Simulation summary

- freestanding (101)-oriented ZrO2 thin film 6 cation layers thick, cut from the ferroelectric orthorhombic Pca2_1 phase, c-axis polarization, 37 Å² cell, 3 H2O added to each surface, 1 H⁺ relocated from the positively poled to the negatively poled surface: one-shot HSE06 on r²SCAN+rVV10 orbitals and geometries (remark: not checked against measurements; the bare film is only metastable; sensitive to the arrangement of H) change in ionisation energy from the bare film (from the bulk band edge, mean of both faces) -0.95 eV